With PET-OMAD-S (machine-learned potential), we obtain for In substituting for Sb (4-fold site) in LaCuPdSb2 in Cmme (1 in 12) a substitution energy E_sub of 0.01 eV. Calculations on Ga_B in V5BGe3 in P63/mcm (1 in 4) with r2SCAN yield a substitution energy E_sub of 2.01 eV. Calculations on Co_Si in TaSi2 (tantalum disilicide) in P3212 (1 in 18) with PBEsol yield a substitution energy E_sub of 1.27 eV. Calculations on P_S in Ag2Al2SSe3 in C2 (1 in 4) with PET-OMat-S (machine-learned potential) yield a substitution energy E_sub of 1.52 eV. With optB88-vdW, we obtain for La_Ba in intermetallic BaMgAu in P-6m2 (1 in 8) (remark: doubtful: it includes the strain energy of another functional's geometry) a substitution energy E_sub of 0.31 eV. Calculations on N_O (2-fold site) in K2H6CoP2O8 in C2/m (1 in 16) with PBEsol yield a substitution energy E_sub of 2.86 eV. Calculations on Hf_Ca in intermetallic Ca2Zn3InGa4 in C222 (1 in 6) with MACE-MPA-0 (machine-learned potential) yield a substitution energy E_sub of 1.73 eV. With LDA, we obtain for Cl_O in Cs2Rb2OBr2 in I4/mmm (1 in 5) (remark: doubtful: it includes the strain energy of another functional's geometry) a substitution energy E_sub of -0.02 eV. With MACE-MPA-0 (machine-learned potential), we obtain for Bi substituting for Si in Co2PdSi2 in P4/mbm (1 in 12) a substitution energy E_sub of 3.28 eV. With r²SCAN+rVV10, we obtain for Os_Fe (site 1 of 4) in intermetallic Sc3Fe8Ga in Cm (1 in 24) (remark: doubtful: it includes the strain energy of another functional's geometry) a substitution energy E_sub of -0.23 eV. Calculations on Hf_Zr (site 1 of 3) in Zr5TiN6 (zirconium titanium nitride) in C2/m (1 in 15) with r2SCAN (remark: doubtful) yield a substitution energy E_sub of 0.05 eV. Calculations on Ga substituting for Ge (site 1 of 7) in Sn5Ge7 in P3m1 (1 in 21) with PBEsol (remark: doubtful) yield a substitution energy E_sub of -0.02 eV. Calculations on C_P (site 2 of 2) in Nb2AsP in C2 (1 in 9) with r²SCAN+SOC yield a substitution energy E_sub of 2.79 eV. Calculations on As_P (next to 3 Al and 1 Ga) in Ga2AlPSb2 in P1 (1 in 6) with PET-OMat-S (machine-learned potential) yield a substitution energy E_sub of 0.06 eV. With PBEsol, we obtain for Ce_La in LaRu4B4 (lanthanum ruthenium boride) in P42/n (1 in 4) a substitution energy E_sub of -0.12 eV. Calculations on Li_Fe in L12 Fe3Ga (1 in 24) with PBEsol yield a substitution energy E_sub of 0.42 eV.